DFT results

| crystal | system | theory | remark | penetration of the Fermi level into the valence band of the impurity-free host with as many holes in a uniform negative background [eV] |
|---|---|---|---|---|
| C-doped GaSb (F-43m, 6.25% of Sb sites substituted, 1.1×10²¹ cm⁻³) | periodically repeated neutral impurity, at the pure host's r2SCAN+rVV10 lattice constants, SOC not included | HSE06 on r²SCAN geometries | not checked against measurements | 0.388 |